DFT results

We ran r2SCAN meta-GGA on In2Mg2Ca3 [Immm, No. 71] and found that its ΔHf is -0.35 eV atom⁻¹.